HSEsol run on rhombohedral V₄Cr (R3̄m), (101̄1) surface plane, 10.3 Å film finished: mean density of states in a window of roughly ±0.2 eV centred on EF = 0.752 states/eV per atom
HSE06 run on tetragonal Nb₂Co₂In (P4/mbm), (1 0 0) surface plane, 14.0 Å film finished: mean density of states in a window of roughly ±0.2 eV centred on EF = 0.536 states/eV per atom
r2SCAN run on IrRhCoAl3 (P4mm), (110) surface, 8.3 Å film finished: mean density of states in a window of roughly ±0.2 eV centred on EF = 0.361 states/eV per atom, spin polarization near the Fermi level = -21.09 %, largest local spin magnetic moment μ_spin = 1.193 μB
HSE06 run on Zr2TiRh3 (Immm), (001) surface, 7.3 Å film finished: mean density of states in a window of roughly ±0.2 eV centred on EF = 0.465 states/eV per atom